Relaxed structures from a DFT study of Au at the Σ3 (112)[1-10] symmetric tilt grain boundary in fcc Cu

They can include metastable forms and reference structures, such as a clean host or a free molecule. Learned potentials proposed many of the starting structures, and made any amorphous part.

A periodic cell (AuCu231), relaxed in r2SCAN with the first 20 atoms held:
232
Lattice="5.0567 6.1932 0 -5.0567 6.1932 0 0 0 42.5377" pbc="T T T"
Cu 0 0.061 0.922
Cu -1.264 4.151 0.874
Cu 1.264 4.15 0.874
Cu -2.528 6.254 0.922
Cu 0 6.254 0.922
Cu 2.528 6.254 0.922
Cu -1.264 10.344 0.874
Cu 1.264 10.344 0.874
Cu -2.529 3.63 40.982
Cu 0 3.63 40.982
Cu 2.529 3.63 40.982
Cu 0 9.823 40.982
Cu -3.793 5.758 41.424
Cu -1.264 5.758 41.424
Cu 1.264 5.758 41.424
Cu 3.793 5.758 41.424
Cu -1.264 1.926 42.401
Cu 1.264 1.926 42.401
Cu -1.264 8.119 42.401
Cu 1.264 8.119 42.401
Cu 0.001 2.336 2.021
Cu -2.527 8.529 2.021
Cu 0.001 8.529 2.021
Cu 2.53 8.529 2.021
Cu -3.791 6.599 2.96
Cu -1.263 6.599 2.96
Cu 1.266 6.599 2.96
Cu 3.794 6.599 2.96
Cu -2.525 4.516 3.216
Cu 0.003 4.516 3.216
Cu 2.531 4.516 3.216
Cu 0.003 10.709 3.216
Cu -1.262 2.57 4.2
Cu 1.267 2.57 4.201
Cu -1.262 8.763 4.201
Cu 1.267 8.763 4.201
Cu 0.002 0.535 5.028
Cu -2.527 6.728 5.029
Cu 0.002 6.728 5.029
Cu 2.53 6.728 5.028
Cu -3.791 4.664 5.532
Cu -1.263 4.664 5.532
Cu 1.266 4.664 5.533
Cu 3.794 4.664 5.533
Cu 0.001 2.64 6.384
Cu -2.528 8.833 6.384
Cu 0.001 8.833 6.385
Cu 2.529 8.833 6.384
Cu -3.793 6.768 7.148
Cu -1.265 6.768 7.149
Cu 1.264 6.768 7.148
Cu 3.792 6.768 7.148
Cu -2.53 4.711 7.78
Cu -0.002 4.711 7.78
Cu 2.526 4.711 7.781
Cu -0.002 10.904 7.78
Cu -1.266 2.663 8.567
Cu 1.262 2.663 8.567
Cu -1.266 8.857 8.567
Cu 1.262 8.857 8.567
Cu -0.003 0.6 9.306
Cu -2.531 6.793 9.306
Cu -0.003 6.794 9.306
Cu 2.525 6.794 9.306
Cu -3.797 4.737 9.991
Cu -1.268 4.737 9.991
Cu 1.26 4.737 9.991
Cu 3.788 4.736 9.992
Cu -0.004 2.682 10.752
Cu -2.533 8.876 10.752
Cu -0.004 8.876 10.752
Cu 2.524 8.876 10.752
Cu -3.798 6.816 11.479
Cu -1.269 6.816 11.479
Cu 1.259 6.816 11.481
Cu 3.787 6.816 11.481
Cu -2.535 4.757 12.183
Cu -0.007 4.757 12.184
Cu 2.522 4.757 12.184
Cu -0.006 10.951 12.184
Cu -1.271 2.701 12.943
Cu 1.257 2.701 12.942
Cu -1.27 8.894 12.942
Cu 1.258 8.894 12.943
Cu -0.007 0.643 13.659
Cu -2.536 6.837 13.657
Cu -0.008 6.836 13.659
Cu 2.521 6.837 13.661
Cu -3.8 4.775 14.367
Cu -1.274 4.775 14.367
Cu 1.255 4.776 14.366
Cu 3.785 4.776 14.366
Cu -0.009 2.719 15.145
Cu -2.537 8.913 15.141
Cu -0.008 8.912 15.145
Cu 2.52 8.912 15.148
Cu -3.8 6.858 15.834
Cu -1.276 6.858 15.834
Cu 1.254 6.859 15.837
Cu 3.784 6.86 15.837
Cu -2.539 4.793 16.544
Cu -0.012 4.793 16.538
Cu 2.518 4.796 16.535
Cu -0.008 10.986 16.538
Cu -1.274 2.74 17.372
Cu 1.256 2.74 17.362
Cu -1.277 8.933 17.362
Cu 1.253 8.933 17.371
Cu 0 0.692 17.993
Cu -2.54 6.887 18.004
Cu -0.022 6.885 17.993
Cu 2.517 6.885 18
Cu -3.805 4.816 18.703
Cu -1.275 4.816 18.703
Cu 1.255 4.808 18.691
Cu 3.778 4.808 18.691
Cu -0.012 2.796 19.655
Cu -2.54 8.988 19.661
Cu -0.012 8.989 19.655
Cu 2.516 8.985 19.67
Cu 1.205 6.849 20.091
Cu 3.829 6.849 20.092
Cu -3.791 6.86 20.143
Cu -1.288 6.86 20.143
Cu -1.289 4.541 21.093
Cu 1.21 4.462 21.083
Cu -1.234 10.655 21.083
Cu 1.265 10.734 21.093
Cu -1.224 2.34 22.014
Cu 1.193 8.533 22.014
Cu 1.266 2.268 22.084
Cu -1.297 8.462 22.084
Cu 0.036 0.17 22.241
Cu -2.541 6.356 22.244
Cu -0.062 6.364 22.241
Au 2.515 6.371 22.235
Cu -2.544 4.046 23.276
Cu 2.513 4.011 23.328
Cu -0.013 4.066 23.286
Cu -0.018 10.259 23.285
Cu -3.802 5.945 24.299
Cu -1.287 5.946 24.299
Cu -0.011 1.861 24.418
Cu 1.212 5.943 24.358
Cu 3.813 5.942 24.359
Cu -0.026 8.054 24.417
Cu -2.547 8.03 24.462
Cu 2.51 8.05 24.469
Cu 1.242 3.747 25.497
Cu -1.281 3.756 25.476
Cu -1.278 9.94 25.498
Cu 1.245 9.949 25.476
Cu -2.545 5.765 26.359
Cu -0.032 5.758 26.378
Cu 2.511 5.758 26.378
Cu -0.002 11.951 26.378
Cu -1.277 1.641 26.781
Cu 1.248 1.643 26.799
Cu -1.282 7.836 26.799
Cu 1.242 7.835 26.781
Cu -2.545 3.655 27.672
Cu -0.021 3.652 27.683
Cu 2.512 3.653 27.686
Cu -0.013 9.846 27.683
Cu -3.803 5.726 28.472
Cu -1.284 5.726 28.472
Cu 1.246 5.726 28.471
Cu 3.78 5.726 28.471
Cu -0.014 1.595 29.066
Cu -2.542 7.79 29.072
Cu -0.013 7.789 29.066
Cu 2.515 7.79 29.059
Cu -1.28 3.646 29.868
Cu 1.25 3.647 29.87
Cu -1.276 9.84 29.87
Cu 1.253 9.84 29.868
Cu -2.54 5.719 30.62
Cu -0.013 5.72 30.617
Cu 2.516 5.72 30.615
Cu -0.011 11.913 30.617
Cu -1.275 1.589 31.288
Cu 1.253 1.59 31.291
Cu -1.274 7.783 31.292
Cu 1.254 7.783 31.288
Cu -2.539 3.65 32.057
Cu -0.011 3.651 32.056
Cu 2.518 3.651 32.057
Cu -0.009 9.844 32.056
Cu -3.802 5.718 32.79
Cu -1.273 5.718 32.79
Cu 1.255 5.718 32.788
Cu 3.784 5.718 32.788
Cu -0.008 1.591 33.489
Cu -2.536 7.784 33.49
Cu -0.007 7.784 33.489
Cu 2.521 7.784 33.489
Cu -1.271 3.654 34.25
Cu 1.257 3.655 34.249
Cu -1.271 9.848 34.249
Cu 1.257 9.848 34.25
Cu -2.534 5.72 34.969
Cu -0.006 5.72 34.968
Cu 2.522 5.719 34.968
Cu -0.006 11.913 34.968
Cu -1.269 1.594 35.677
Cu 1.259 1.594 35.677
Cu -1.269 7.787 35.677
Cu 1.259 7.787 35.677
Cu -2.533 3.658 36.454
Cu -0.005 3.658 36.454
Cu 2.524 3.658 36.453
Cu -0.005 9.852 36.454
Cu -3.796 5.718 37.145
Cu -1.268 5.718 37.145
Cu 1.261 5.718 37.145
Cu 3.789 5.718 37.145
Cu -0.003 1.598 37.853
Cu -2.531 7.791 37.853
Cu -0.002 7.791 37.852
Cu 2.526 7.791 37.853
Cu -1.266 3.661 38.679
Cu 1.262 3.661 38.679
Cu -1.266 9.854 38.679
Cu 1.262 9.854 38.679
Cu -2.529 5.714 39.307
Cu -0.001 5.714 39.307
Cu 2.527 5.714 39.307
Cu -0.001 11.907 39.307
Cu -1.264 1.603 40.013
Cu 1.264 1.603 40.013
Cu -1.264 7.796 40.013
Cu 1.264 7.796 40.013

A slab (AuCu231), relaxed in r2SCAN with the first 20 atoms held:
232
Lattice="5.0567 6.1932 0 -5.0567 6.1932 0 0 0 54.39" pbc="T T F"
Cu -2.526 3.67 26.237
Cu 0.003 3.67 26.237
Cu 2.531 3.67 26.237
Cu 0.003 9.863 26.237
Cu -3.79 5.796 26.675
Cu -1.262 5.796 26.675
Cu 1.267 5.796 26.675
Cu 3.795 5.796 26.675
Cu -1.262 1.969 27.656
Cu 1.267 1.969 27.656
Cu -1.262 8.162 27.656
Cu 1.267 8.162 27.656
Cu 0.003 0.103 28.703
Cu -1.262 4.193 28.675
Cu 1.267 4.193 28.675
Cu -2.526 6.297 28.703
Cu 0.003 6.297 28.703
Cu 2.531 6.297 28.703
Cu -1.262 10.386 28.675
Cu 1.267 10.386 28.675
Cu -1.278 3.777 6.472
Cu 1.25 3.777 6.472
Cu -1.278 9.97 6.472
Cu 1.251 9.97 6.472
Cu -2.542 5.804 7.1
Cu -0.014 5.804 7.1
Cu 2.514 5.804 7.1
Cu -0.014 11.997 7.1
Cu -1.279 1.654 7.756
Cu 1.25 1.654 7.756
Cu -1.279 7.847 7.756
Cu 1.25 7.847 7.756
Cu -2.543 3.706 8.555
Cu -0.014 3.706 8.555
Cu 2.514 3.706 8.555
Cu -0.014 9.899 8.555
Cu -3.807 5.806 9.268
Cu -1.278 5.806 9.268
Cu 1.25 5.806 9.268
Cu 3.778 5.806 9.268
Cu -0.013 1.669 9.986
Cu -2.542 7.862 9.986
Cu -0.013 7.862 9.986
Cu 2.515 7.862 9.986
Cu -1.276 3.738 10.725
Cu 1.252 3.738 10.725
Cu -1.276 9.931 10.725
Cu 1.252 9.931 10.725
Cu -2.539 5.802 11.455
Cu -0.011 5.802 11.455
Cu 2.517 5.802 11.455
Cu -0.011 11.996 11.455
Cu -1.275 1.672 12.18
Cu 1.254 1.672 12.18
Cu -1.275 7.865 12.18
Cu 1.254 7.865 12.18
Cu -2.539 3.735 12.914
Cu -0.01 3.735 12.914
Cu 2.518 3.735 12.914
Cu -0.01 9.928 12.914
Cu -3.802 5.8 13.646
Cu -1.274 5.8 13.646
Cu 1.255 5.8 13.646
Cu 3.783 5.8 13.646
Cu -0.008 1.669 14.372
Cu -2.537 7.863 14.372
Cu -0.008 7.863 14.372
Cu 2.52 7.862 14.372
Cu -1.271 3.732 15.103
Cu 1.257 3.732 15.103
Cu -1.271 9.925 15.103
Cu 1.257 9.925 15.103
Cu -2.535 5.795 15.834
Cu -0.007 5.795 15.834
Cu 2.522 5.795 15.834
Cu -0.006 11.988 15.834
Cu -1.27 1.665 16.561
Cu 1.258 1.665 16.561
Cu -1.27 7.859 16.561
Cu 1.258 7.859 16.561
Cu -2.534 3.728 17.297
Cu -0.006 3.728 17.297
Cu 2.523 3.728 17.297
Cu -0.006 9.921 17.297
Cu -3.797 5.79 18.023
Cu -1.269 5.79 18.023
Cu 1.26 5.79 18.023
Cu 3.788 5.79 18.023
Cu -0.003 1.661 18.746
Cu -2.532 7.854 18.746
Cu -0.003 7.854 18.746
Cu 2.525 7.854 18.746
Cu -1.267 3.724 19.495
Cu 1.262 3.724 19.495
Cu -1.267 9.917 19.495
Cu 1.262 9.917 19.495
Cu -2.531 5.785 20.211
Cu -0.002 5.785 20.211
Cu 2.526 5.785 20.211
Cu -0.002 11.978 20.211
Cu -1.266 1.657 20.929
Cu 1.263 1.657 20.929
Cu -1.266 7.85 20.929
Cu 1.263 7.851 20.929
Cu -2.529 3.718 21.702
Cu -0.001 3.718 21.702
Cu 2.528 3.718 21.702
Cu -0.001 9.912 21.702
Cu -3.792 5.775 22.392
Cu -1.264 5.775 22.392
Cu 1.264 5.776 22.392
Cu 3.793 5.775 22.392
Cu 0.001 1.653 23.105
Cu -2.527 7.846 23.105
Cu 0.001 7.846 23.105
Cu 2.529 7.846 23.105
Cu -1.263 3.712 23.931
Cu 1.266 3.712 23.931
Cu -1.263 9.905 23.931
Cu 1.266 9.905 23.931
Cu -2.526 5.763 24.555
Cu 0.002 5.764 24.555
Cu 2.531 5.763 24.555
Cu 0.002 11.957 24.555
Cu -1.261 1.648 25.266
Cu 1.268 1.649 25.266
Cu -1.261 7.842 25.266
Cu 1.268 7.842 25.266
Cu 0.004 2.362 29.82
Cu -2.525 8.555 29.82
Cu 0.004 8.555 29.82
Cu 2.532 8.555 29.82
Cu -3.789 6.601 30.741
Cu -1.26 6.601 30.741
Cu 1.268 6.601 30.742
Cu 3.796 6.601 30.741
Cu -2.524 4.517 31.046
Cu 0.005 4.517 31.046
Cu 2.533 4.517 31.045
Cu 0.005 10.71 31.045
Cu -1.26 2.545 32.007
Cu 1.268 2.545 32.007
Cu -1.26 8.738 32.007
Cu 1.268 8.738 32.007
Cu 0.003 0.487 32.82
Cu -2.525 6.68 32.82
Cu 0.003 6.68 32.82
Cu 2.532 6.68 32.82
Cu -1.262 4.616 33.363
Cu 1.266 4.617 33.363
Cu -1.262 10.81 33.363
Cu 1.266 10.81 33.363
Cu 0.002 2.578 34.196
Cu -2.527 8.771 34.196
Cu 0.002 8.771 34.195
Cu 2.53 8.771 34.195
Cu -3.791 6.699 34.952
Cu -1.263 6.699 34.952
Cu 1.265 6.699 34.952
Cu 3.793 6.699 34.952
Cu -2.529 4.637 35.606
Cu -0.001 4.638 35.606
Cu 2.528 4.637 35.607
Cu 0 10.831 35.607
Cu -1.265 2.582 36.382
Cu 1.263 2.581 36.382
Cu -1.265 8.775 36.382
Cu 1.263 8.775 36.382
Cu -0.002 0.513 37.119
Cu -2.531 6.706 37.12
Cu -0.003 6.706 37.12
Cu 2.525 6.706 37.119
Cu -1.268 4.645 37.819
Cu 1.26 4.645 37.819
Cu 3.789 4.645 37.819
Cu 1.261 10.838 37.819
Cu -0.004 2.584 38.568
Cu -2.532 8.777 38.567
Cu -0.004 8.777 38.567
Cu 2.525 8.777 38.568
Cu -3.797 6.711 39.302
Cu -1.269 6.712 39.302
Cu 1.259 6.711 39.302
Cu 3.788 6.712 39.3
Cu -2.534 4.649 40.02
Cu -0.006 4.649 40.02
Cu 2.522 4.649 40.017
Cu -0.006 10.842 40.017
Cu -1.271 2.587 40.756
Cu 1.258 2.587 40.753
Cu -1.271 8.78 40.753
Cu 1.257 8.78 40.753
Cu -0.008 0.521 41.486
Cu -2.535 6.714 41.489
Cu -0.009 6.714 41.489
Cu 2.52 6.714 41.486
Cu -1.272 4.652 42.218
Cu 1.256 4.652 42.215
Cu 3.784 4.652 42.212
Cu 1.256 10.845 42.215
Cu -0.006 2.589 42.943
Cu -2.536 8.783 42.943
Cu -0.01 8.783 42.943
Cu 2.517 8.782 42.943
Cu -3.802 6.718 43.675
Cu -1.274 6.719 43.685
Cu 1.254 6.718 43.675
Cu 3.783 6.718 43.673
Cu -2.541 4.649 44.411
Cu -0.009 4.649 44.412
Cu 2.52 4.649 44.406
Cu -0.014 10.842 44.406
Cu -1.276 2.587 45.12
Cu 1.258 2.59 45.133
Cu -1.276 8.787 45.134
Cu 1.247 8.783 45.133
Cu -0.012 0.489 45.843
Cu -2.551 6.684 45.849
Cu -0.001 6.684 45.849
Cu 2.517 6.683 45.843
Cu -1.276 4.599 46.618
Cu 1.261 4.626 46.637
Cu 3.781 4.63 46.643
Cu 1.243 10.819 46.637
Cu -0.014 2.583 47.293
Cu -2.556 8.792 47.312
Cu 0.005 8.792 47.312
Cu 2.52 8.776 47.294
Cu 3.781 6.752 47.928
Cu -3.857 6.74 47.957
Cu 1.306 6.74 47.957
Au -1.275 6.686 48.156

A slab (AuCu231), relaxed in r2SCAN with the first 20 atoms held:
232
Lattice="5.0567 6.1932 0 -5.0567 6.1932 0 0 0 54.39" pbc="T T F"
Cu -2.526 3.67 26.237
Cu 0.003 3.67 26.237
Cu 2.531 3.67 26.237
Cu 0.003 9.863 26.237
Cu -3.79 5.796 26.675
Cu -1.262 5.796 26.675
Cu 1.267 5.796 26.675
Cu 3.795 5.796 26.675
Cu -1.262 1.969 27.656
Cu 1.267 1.969 27.656
Cu -1.262 8.162 27.656
Cu 1.267 8.162 27.656
Cu 0.003 0.103 28.703
Cu -1.262 4.193 28.675
Cu 1.267 4.193 28.675
Cu -2.526 6.297 28.703
Cu 0.003 6.297 28.703
Cu 2.531 6.297 28.703
Cu -1.262 10.386 28.675
Cu 1.267 10.386 28.675
Cu -1.276 3.771 6.472
Cu 1.252 3.772 6.472
Cu -1.276 9.965 6.472
Cu 1.252 9.965 6.472
Cu -2.54 5.798 7.1
Cu -0.012 5.798 7.1
Cu 2.516 5.798 7.1
Cu -0.012 11.992 7.1
Cu -1.277 1.649 7.755
Cu 1.251 1.649 7.755
Cu -1.277 7.842 7.755
Cu 1.252 7.842 7.755
Cu -2.541 3.7 8.555
Cu -0.012 3.7 8.555
Cu 2.516 3.7 8.555
Cu -0.013 9.893 8.555
Cu -3.805 5.8 9.267
Cu -1.277 5.8 9.267
Cu 1.252 5.8 9.267
Cu 3.78 5.8 9.267
Cu -0.011 1.664 9.986
Cu -2.54 7.857 9.986
Cu -0.011 7.857 9.986
Cu 2.517 7.857 9.986
Cu -1.275 3.733 10.725
Cu 1.254 3.733 10.725
Cu -1.275 9.926 10.725
Cu 1.254 9.926 10.725
Cu -2.538 5.797 11.454
Cu -0.009 5.797 11.454
Cu 2.519 5.797 11.454
Cu -0.009 11.99 11.454
Cu -1.273 1.667 12.179
Cu 1.256 1.667 12.179
Cu -1.273 7.86 12.179
Cu 1.256 7.86 12.179
Cu -2.537 3.73 12.914
Cu -0.009 3.73 12.913
Cu 2.52 3.73 12.913
Cu -0.009 9.924 12.913
Cu -3.8 5.795 13.645
Cu -1.272 5.795 13.645
Cu 1.256 5.795 13.645
Cu 3.785 5.795 13.645
Cu -0.007 1.665 14.372
Cu -2.535 7.858 14.372
Cu -0.007 7.858 14.372
Cu 2.522 7.858 14.372
Cu -1.27 3.727 15.103
Cu 1.258 3.728 15.103
Cu -1.27 9.921 15.103
Cu 1.258 9.921 15.103
Cu -2.533 5.79 15.834
Cu -0.005 5.79 15.834
Cu 2.523 5.79 15.834
Cu -0.005 11.984 15.834
Cu -1.269 1.661 16.561
Cu 1.26 1.661 16.561
Cu -1.269 7.854 16.561
Cu 1.26 7.854 16.561
Cu -2.533 3.724 17.296
Cu -0.004 3.724 17.297
Cu 2.524 3.724 17.297
Cu -0.004 9.917 17.297
Cu -3.796 5.786 18.023
Cu -1.267 5.786 18.023
Cu 1.261 5.786 18.023
Cu 3.789 5.786 18.023
Cu -0.002 1.658 18.746
Cu -2.53 7.851 18.746
Cu -0.002 7.851 18.746
Cu 2.526 7.851 18.746
Cu -1.266 3.721 19.495
Cu 1.263 3.721 19.495
Cu -1.266 9.914 19.495
Cu 1.263 9.914 19.495
Cu -2.53 5.782 20.211
Cu -0.001 5.782 20.211
Cu 2.527 5.782 20.211
Cu -0.001 11.975 20.211
Cu -1.265 1.655 20.929
Cu 1.264 1.654 20.929
Cu -1.265 7.848 20.929
Cu 1.264 7.848 20.929
Cu -2.528 3.716 21.702
Cu 0 3.716 21.702
Cu 2.528 3.716 21.702
Cu 0 9.909 21.702
Cu -3.792 5.773 22.392
Cu -1.263 5.773 22.392
Cu 1.265 5.773 22.392
Cu 3.794 5.773 22.392
Cu 0.002 1.651 23.105
Cu -2.527 7.845 23.105
Cu 0.002 7.845 23.105
Cu 2.53 7.845 23.104
Cu -1.262 3.711 23.931
Cu 1.266 3.711 23.931
Cu -1.262 9.904 23.931
Cu 1.266 9.904 23.931
Cu -2.526 5.762 24.555
Cu 0.003 5.762 24.555
Cu 2.531 5.762 24.555
Cu 0.003 11.956 24.555
Cu -1.26 1.648 25.266
Cu 1.268 1.648 25.266
Cu -1.26 7.841 25.266
Cu 1.268 7.841 25.266
Cu 0.004 2.363 29.82
Cu -2.525 8.556 29.82
Cu 0.004 8.556 29.82
Cu 2.532 8.556 29.82
Cu -3.789 6.604 30.742
Cu -1.26 6.604 30.742
Cu 1.268 6.604 30.742
Cu 3.797 6.604 30.742
Cu -2.523 4.52 31.044
Cu 0.005 4.52 31.043
Cu 2.533 4.52 31.044
Cu 0.005 10.713 31.044
Cu -1.259 2.549 32.007
Cu 1.269 2.549 32.006
Cu -1.259 8.742 32.006
Cu 1.269 8.742 32.007
Cu 0.004 0.492 32.82
Cu -2.525 6.686 32.82
Cu 0.004 6.686 32.82
Cu 2.532 6.686 32.82
Cu -1.261 4.622 33.361
Cu 1.267 4.622 33.361
Cu -1.261 10.816 33.361
Cu 1.267 10.816 33.361
Cu 0.003 2.584 34.195
Cu -2.526 8.777 34.195
Cu 0.003 8.777 34.195
Cu 2.531 8.777 34.195
Cu -3.791 6.706 34.951
Cu -1.262 6.706 34.951
Cu 1.266 6.706 34.951
Cu 3.795 6.706 34.951
Cu -2.528 4.645 35.605
Cu 0 4.645 35.604
Cu 2.529 4.645 35.604
Cu 0.001 10.838 35.604
Cu -1.264 2.59 36.381
Cu 1.264 2.59 36.381
Cu -1.264 8.783 36.381
Cu 1.264 8.783 36.381
Cu -0.001 0.521 37.118
Cu -2.53 6.715 37.118
Cu -0.002 6.715 37.118
Cu 2.527 6.715 37.118
Cu -3.795 4.654 37.818
Cu -1.267 4.654 37.818
Cu 1.262 4.654 37.816
Cu 3.79 4.654 37.816
Cu -0.002 2.593 38.567
Cu -2.531 8.786 38.566
Cu -0.003 8.786 38.567
Cu 2.526 8.787 38.567
Cu -3.795 6.721 39.301
Cu -1.268 6.721 39.301
Cu 1.261 6.721 39.299
Cu 3.79 6.721 39.3
Cu -2.533 4.659 40.017
Cu -0.004 4.659 40.016
Cu 2.524 4.659 40.014
Cu -0.005 10.852 40.016
Cu -1.269 2.597 40.752
Cu 1.26 2.598 40.754
Cu -1.272 8.791 40.754
Cu 1.258 8.79 40.752
Cu -0.005 0.532 41.485
Cu -2.535 6.726 41.489
Cu -0.008 6.725 41.485
Cu 2.522 6.724 41.483
Cu -3.801 4.663 42.212
Cu -1.269 4.664 42.212
Cu 1.26 4.663 42.212
Cu 3.784 4.663 42.211
Cu -0.005 2.6 42.941
Cu -0.009 8.793 42.941
Cu 2.522 8.793 42.938
Cu -2.535 8.796 42.95
Cu -3.799 6.732 43.68
Cu -1.274 6.732 43.68
Cu 1.256 6.728 43.669
Cu 3.784 6.728 43.669
Cu -2.538 4.659 44.397
Cu -0.006 4.66 44.404
Cu 2.519 4.662 44.413
Cu -0.013 10.853 44.404
Cu -1.273 2.599 45.121
Cu 1.248 2.603 45.134
Cu -1.268 8.797 45.134
Cu 1.253 8.792 45.121
Cu -0.012 0.504 45.843
Cu -0.008 6.697 45.843
Cu 2.518 6.699 45.839
Cu -2.538 6.68 45.859
Cu -1.283 4.625 46.62
Cu 1.222 4.673 46.644
Cu 3.815 4.673 46.643
Cu 1.263 10.818 46.62
Cu -0.057 2.585 47.319
Cu 0.038 8.778 47.319
Cu 2.519 8.784 47.294
Au -2.538 8.828 47.544
Cu 1.273 6.758 47.942
Cu 3.765 6.758 47.942
Cu -3.852 6.666 47.957
Cu -1.223 6.666 47.957
